First-principles data

With a mean-field microkinetic model on optB88-vdW//rev-vdW-DF2 (worse than guessing on published processes), we obtain for CoSi$_2$ ALD (thermal, substrate: Si-terminated CoSi$_2$(111), pulse 1: Co(acetylacetonate)3, pulse 2: SiH$_3$CH$_3$) (doses: 10 Pa for 2 s then 100 Pa for 10 s, with 5 s purges, acac: acetylacetonate) (remark: this model missed its lab check; growth from the precursor alone may be false; the model has no sink for the precursor's carbon, so any that stays limits growth; no growth of CoSi2, with solid C favoured; that may be false, as this functional puts deposition too far uphill) a net areal density of Co atoms added per cycle at 200 °C of 0.00 atoms/nm² and a net areal density of Si atoms added per cycle at 200 °C of 0.00 atoms/nm².